HfO$_{2}$ (Pca2$_{1}$), hafnium-site scandium (Sc$_{\mathrm{Hf}}$), charge +1, spin 1, about C1 symmetry, nucleus: O with 1 Sc at 2.15 Å and 2 Hf at 2.23 to 2.25 Å, with the most spin, mean of 2 alike | HSE06 (remark: a lower, rearranged state exists; the electron may be partly the host's own) | isotropic ¹⁷O HFCC -23.8 MHz | ¹⁷O dipolar hyperfine coupling T (A∥ = a$_{iso}$ + 2T) -60.7 MHz | ¹⁷O NQCC -13.8 MHz | η 0.06 | local spin population from Voronoi analysis 0.813 electrons | l = 0 projected spin population in the atom's PAW sphere 0.012 electrons